{"compound": "B at the Σ13 (431)[-111] STGB in bcc Mo", "system": "Mo-site substitution, d = 2.3 Å from the GB plane, GB area per solute 1.01 nm²", "method": "DFT (r2SCAN)", "remark": "this method missed its lab check", "energy of the segregated solute minus that of the solute on an interstitial site in bulk Mo [eV]": -1.25}
{"compound": "B at the coincidence interface of Mo(110) with bcc Ta(110)", "system": "substituting on the most open Mo site, one solute atom per 0.63 nm², matched at 9:8 surface cells, rotated by 19.5°, Ta strained by 1.1% and 1.1%", "method": "DFT (r2SCAN)", "remark": "not checked against measurements; an idealized interface, with no sites tried inside the Ta; an atom of the conductor has entered the other material", "energy of the segregated solute minus that of the solute on an interstitial site in bulk Mo [eV]": -1.94}
{"compound": "H segregated to the coincidence interface between Mo(110) and TiN(001)", "system": "interfacial solute density of one atom per 0.84 nm², 12:10 surface cells in coincidence at 26.2°, TiN side strained by -1.9% and -4.1%", "method": "DFT (r2SCAN)", "remark": "not checked against measurements; an idealized interface, with no sites tried inside the TiN", "minimum segregation energy over all sites, relative to an interstitial site in bulk Mo (negative if bound) [eV]": -0.94}
{"compound": "O at the Mo(110)/TaN(0001) coincidence interface with Ta-terminated WC-type TaN", "system": "interfacial solute density of one atom per 1.05 nm², 15:14 surface cells in coincidence at 0.4°, TaN side strained by 1.4% and -0.7%", "method": "DFT (r2SCAN)", "remark": "not checked against measurements; an idealized interface, with no sites tried inside the TaN", "minimum segregation energy over all sites, relative to an interstitial site in bulk Mo (negative if bound) [eV]": -2.62}
{"compound": "C at the coincidence interface of Mo(110) with Al-terminated α-Al2O3(0001)", "system": "one solute atom per 0.77 nm², matched at 11:4 surface cells, rotated by 7.1°, Al2O3 strained by 2.4% and -3.9%", "method": "DFT (r2SCAN)", "remark": "not checked against measurements; an idealized interface, with no sites tried inside the Al2O3; the cell's two interfaces act on each other across the thin layer", "minimum segregation energy over all sites, relative to an interstitial site in bulk Mo (negative if bound) [eV]": -2.00}